Computed values

| Crystal | System | Method | Remark | Ni-N distance in the transition state (breaking bond) [Å] | Net Bader charge on the adsorbate in the transition state [e] | Zero-point correction to the forward barrier [eV] |
|---|---|---|---|---|---|---|
| reaction Ni(Me-amd)* → Ni* + Me-amd* on Al/Ni-terminated NiAl(110) | Me-amd: N,N'-dimethylacetamidinate | rev-vdW-DF2 | the saddle has no imaginary mode on a rigid slab | 3.21 | -1.55 | -0.01 |